Simulation summary

According to DFT-LDA, Pd3In2Sb (space group #63) has a N(E) within ~0.4 eV of E_F of 0.441 states/eV per atom.